cubic diamond (carbon), N–O defect pair (N_C–O_C), charge 0, Cs symmetry, atom: the defect's O, with 2 C as neighbours | r²SCAN | C-O-C angle: 126 deg